{"compound": "MoO2Br2 + PH3 → MoO2(PH2)Br + HBr (gas-phase protonolysis)", "method": "PW6B95-D3(BJ)//ωB97X-D3(BJ)", "remark": "the same calculation in ωB97M-V missed its lab check on transition metals' reaction enthalpies", "reaction enthalpy at 298 K [kJ/mol]": 83.9}